First-principles data

LDA gives cubic gold monoselenide [Fm-3m] (remark: doubtful: it includes the strain energy of another functional's geometry) an E − E(C2/m, form 1) of 74.53 meV per atom.

LDA (VWN) gives cubic bismuth monoiodide [F-43m] (remark: doubtful: it includes the strain energy of another functional's geometry) an E − E(C2/m, form 1) of 886.6 meV per atom.